Simulation summary

amorphous aluminum silicon barium oxide (Al0.42Si0.32Ba0.26O1.53) by r²SCAN+rVV10 (remark: a learned potential made the glass) => dens. 3.509 g/cm3, Young's modulus 66.459 GPa, mean number of nearest neighbours around a cation 5.048, average bond distance 2.171 Å, formation energy per atom -3.198 eV atom⁻¹
amorphous Hf64Lu36 oxide by r²SCAN+rVV10 (remark: a learned potential made the glass) => mass density ρm 9.46 g/cm3
amorphous Co73Ta12Si9P6 by r2SCAN meta-GGA (remark: a learned potential made the glass) => dens. 9.825 g/cm3, mean coordination number (MCN) 12.295, average bond distance 2.548 Å, formation energy per atom -0.089 eV atom⁻¹
amorphous Ni84P16 by r2SCAN meta-GGA (remark: a learned potential made the glass) => mass density ρm 8.38 g/cm3
amorphous Te-Ge-Sn (36 at.% Ge and 5 at.% Sn, balance Te) by r²SCAN+rVV10 (remark: a learned potential made the glass) => dens. 5.540 g/cm3, Young's modulus 24.828 GPa, mean coordination number (MCN) 2.828, average bond distance 2.737 Å, formation energy per atom 0.026 eV atom⁻¹
amorphous hafnium magnesium oxide (Hf0.67Mg0.33O1.67) by r²SCAN+rVV10 (remark: a learned potential made the glass) => dens. 7.998 g/cm3, Young's modulus 145.220 GPa, mean number of nearest neighbours around a cation 5.902, average bond distance 2.089 Å, formation energy per atom -3.525 eV atom⁻¹
amorphous Ta-Te-O (cation ratio Ta:Te = 87:13) by r²SCAN+rVV10 (remark: a learned potential made the glass) => mass density ρm 7.05 g/cm3
amorphous hafnium bismuth barium tellurium oxide (Hf0.59Bi0.14Ba0.06Te0.21O1.87) by r²SCAN+rVV10 (remark: a learned potential made the glass) => dens. 7.717 g/cm3, Young's modulus 86.642 GPa, mean number of nearest neighbours around a cation 5.771, average bond distance 2.159 Å, formation energy per atom -2.833 eV atom⁻¹
amorphous IGO (Ga:In = 50:50) by r²SCAN+rVV10 (remark: a learned potential made the glass) => dens. 6.069 g/cm3, mean number of nearest neighbours around a cation 5.050, average bond distance 2.034 Å, formation energy per atom -1.886 eV atom⁻¹
amorphous Ge32Sb8Te60 by a learned potential => dens. 5.572 g/cm3, atomic number density 30.634 atoms/nm³, average CN 2.985
amorphous Sn47In32Al21 oxide by r²SCAN+rVV10 (remark: a learned potential made the glass) => dens. 6.076 g/cm3, Young's modulus 126.941 GPa, mean number of nearest neighbours around a cation 5.548, average bond distance 2.050 Å, formation energy per atom -2.035 eV atom⁻¹
amorphous silicon magnesium oxide (Si0.54Mg0.46O1.54) by r²SCAN+rVV10 (remark: a learned potential made the glass) => dens. 2.703 g/cm3, Young's modulus 90.883 GPa, mean number of nearest neighbours around a cation 4.359, average bond distance 1.830 Å, formation energy per atom -2.986 eV atom⁻¹